Calculated properties

According to r²SCAN+rVV10, SiH4 on amorphous SiO2 bearing 4.1 nm⁻² F (non-dissociative adsorption, θ = 0.69 nm⁻²) (remark: one small patch, and a learned potential made the glass; the surface is metastable, as it has a lower form) has a shortest nonbonded distance from adsorbate Si to surface O of 3.23 Å and a largest change in Si-H bond length on adsorption of -0.003 Å.